compound; symmetry; system; functional; remark; result
Ti2WMoC3; P1; niobium substitutional on molybdenum (Nb_Mo), site fraction 1/4; rev-vdW-DF2; doubtful: it includes the strain energy of another functional's geometry; substitutional energy -0.44 eV
CaYPd6; P-6m2; neutral native calcium interstitial (Ca_i), 24-atom cell, chemical potentials of the pure elements; DFT (PBEsol); doubtful: the cell, or its vacuum, may be too small for this result; defect formation energy 3.01 eV
TaWV2S8; P3m1; neutral S vacancy (site 6 of 8), 36-atom cell; rev-vdW-DF2; -; "mean outward relaxation of the nearest neighbours around the defect 0.355 Å; largest host-atom relaxation distance 1.398 Å"
Si2N2O; Cmc2_1; rhodium substitutional on silicon (Rh_Si), site fraction 1/12; LAK; -; "calculated largest Eg near the Fermi energy 2.532 eV; calculated gap between the highest occupied and lowest unoccupied levels 1.115 eV"
KC2N5H4O6; P1; -; SevenNet-l3i5+D3(BJ) (machine-learned potential); doubtful: it relaxed to a cell whose proportions differ from the given one's by over 8%; volume per atom 12.0 Å³ per atom
In2SbBi; P-4m2; neutral antimony-on-indium antisite defect (Sb_In), 32-atom cell, chemical potentials of the pure elements; r²SCAN+D4; -; defect formation energy 1.54 eV
Pd; Fm-3m; substitutional lithium dopant (Li_Pd), site fraction 1/27; DFT (PBEsol); -; substitutional energy -1.06 eV
demicheleite-(Cl) (BiSCl); Pnma; neutral native bismuth interstitial (Bi_i), 24 atoms/cell; rev-vdW-DF2; -; largest host-atom relaxation distance 1.642 Å
Ge7C; Imm2; -; r2SCAN meta-GGA; -; "lattice constant a 3.821 Å; unit cell dimension b 25.05 Å; c-axis length 6.616 Å"
Sc4RhNi2Zn; R-3m; Ru substituting for Rh, 1 in 4; HSE06 hybrid DFT; -; electronic DOS in a window of about ±0.4 eV centered on the Fermi energy 0.461 states/eV per atom
Nb7V; I4/mmm; -; HSE06 hybrid DFT; -; electronic DOS in a window of about ±0.4 eV centered on the Fermi energy 1.210 states/eV per atom
Pt5Cu6; P1; neutral vacancy on the platinum sublattice (V_Pt) (site 2 of 5), 33 atoms/cell; DFT (PBEsol); -; electronic DOS in a window of about ±0.4 eV centered on the Fermi energy 0.714 states/eV per atom
(1 0 0) Sc2Se2Te surface; Immm; 3.9 Å slab; HSE06 hybrid DFT; -; "average nearest-neighbor distance 2.548 Å; z_max − z_min of the slab's atomic positions 3.364 Å; minimum nearest-neighbour distance 2.513 Å"
(1 0 0) InAl4PSb4 surface; I-4; 19.2 Å slab; HSEsol; -; calculated bandgap energy 1.07 eV
(1 0 0) Nb5W2 surface; I4/mmm; 6.4 Å slab; DFT (PBEsol); -; electronic DOS in a window of about ±0.2 eV centered on the Fermi energy 1.185 states/eV per atom
Sc4As2SeS; P2/m; neutral vacancy on the scandium sublattice (V_Sc) (next to 3 As, 2 S and 1 Se), 32-atom cell, chemical potentials of the pure elements; HSE06 hybrid DFT; doubtful: it includes the strain energy of another functional's geometry; defect formation energy 2.03 eV
Fe7Al4Ge6; Im-3m; -; DFT (PBEsol); -; lattice constant a 7.626 Å
WMo2Se3Te3; -; free-standing 2D crystal; DFT-LDA; doubtful; VBM depth below vacuum 5.15 eV
β-BeH2O2; -; selenium substitutional on oxygen (Se_O) (site 2 of 2), site fraction 1/16; HSE06 hybrid DFT; -; substitutional energy 4.60 eV
Sr2Mg6Zn3; P-62m; (10-10) surface, 7.4 Å film; WC; -; work function Φ 2.19 eV
ZrPdSb; Pnma; (001) surface, 15.8 Å film; DFT-LDA; -; electronic DOS in a window of about ±0.2 eV centered on the Fermi energy 0.597 states/eV per atom
LaRh2ZnSi; P4/nmm; neutral hydrogen at an interstitial site (H_i), 30 atoms/cell; DFT (PBEsol); -; electronic DOS in a window of about ±0.4 eV centered on the Fermi energy 0.436 states/eV per atom
Pd3CuGa2; P4/mmm; -; DFT (PBEsol); -; volume per atom 13.8 Å³ per atom
(11-20) Mo2Ru3Ni surface; P-6m2; 8.2 Å slab; DFT-LDA; doubtful: it includes the strain energy of another functional's geometry; surface energy 3.19 J/m^2
rhombohedral LaAlO3; -; arsenic substitutional on oxygen (As_O), site fraction 1/24; LC-ωPBE; -; "calculated gap between the highest occupied and lowest unoccupied levels 6.202 eV; total magnetization of the cell 1 μ_B; highest spin magnetic moment among all atomic sites 0.348 μ_B"
PtPdTe3Se; P3m1; sheet, 3 layers; r²SCAN+D3(BJ); doubtful; work function Φ 5.44 eV
SrPb2O2Cl2; C2/m; -; DFT-LDA; doubtful; hole effective mass mh* harmonically averaged over directions 2.511 m0
(1 1 0) YScCu surface; I4mm; 11.7 Å slab; DFT (PBEsol); -; work function Φ 3.11 eV
(1 0 1) Pt2Ag3 surface; I4/mmm; 8.3 Å slab; r²SCAN+SOC; -; work function Φ 4.66 eV
Cs5CuBi2; R-3m; -; DFT (PBEsol); -; Debye temperature (elastic) 86.25 K
(1 0 0) TiAgIn surface; C2/m; 7.1 Å slab; DFT (PBEsol); -; surface energy 1.32 J/m^2
V7Rh; Im-3m; Fe substituting for Rh, 1 in 4; r2SCAN meta-GGA; -; "lattice constant a 5.934 Å; ⟨dNN⟩ (dopant site, 8-fold coordination) 2.505 Å; relative variation of the volume per atom -0.923 %"